Computed values

NaLi3S2 in Fd-3m, neutral S interstitial, 24-atom cell by optB88-vdW -> calculated max. energy gap near E_F 1.921 eV, calculated occupied-unoccupied gap 0.000 eV
MgCdSe2 in #122 by GGA-PBEsol -> calculated E_gap 1.49 eV
rock-salt ScN in Fm-3m, (001) surface, 11.2 Å film by LDA -> near-Fermi-level density of states (DOS, window half-width ≈ 0.2 eV) 0.016 states/eV per atom
Cs2SnBr2I4 in I4/mmm, (101) surface, 13.6 Å film by HSE06@PBE -> ionisation energy 6.33 eV
In2AlP2As (11-20) in #156, 6.2 Å film by PBEsol+D3 (remark: doubtful: it includes the strain energy of another functional's geometry) -> surface formation energy 0.93 J/m^2
Y2Re4SiGeC2 in #38 by GGA-PBEsol -> near-Fermi-level density of states (DOS, window half-width ≈ 0.4 eV) 0.510 states/eV per atom
SnSi3C4 (11-20) in #156, 4.8 Å film by GGA-PBE -> work function 4.78 eV
AgAu, (101)-cut slab, about 10 Å thick ({111} on the underlying cubic axes), with Cu for the outermost Ag by GGA-PBE -> near-Fermi-level density of states (DOS, window half-width ≈ 0.2 eV) 0.305 states/eV per atom
AlNbO4 (aluminum niobate) in #60 by MACE-MPA-0 (machine-learned potential) (remark: without LO-TO splitting) -> top zone-centre optical mode 780 cm⁻¹
AgLi5AlSn in R3m by GGA-PBE -> near-Fermi-level density of states (DOS, window half-width ≈ 0.4 eV) 0.328 states/eV per atom
In2BPSb2 in #156 by PET-OMat-S (machine-learned potential) -> volume 26.6 Å3/atom
Hf2ZrSnS8 in #12 by PET-MAD-S 1.6 (machine-learned potential) -> G_H 28.13 GPa, Young's modulus (Voigt–Reuss–Hill average) 69.89 GPa, frequency of the highest optical mode at Γ in the computed cell 329.6 cm⁻¹, ΔE_mix vs. Imma HfSnS4 and Imma HfZrS4 5.032 meV/atom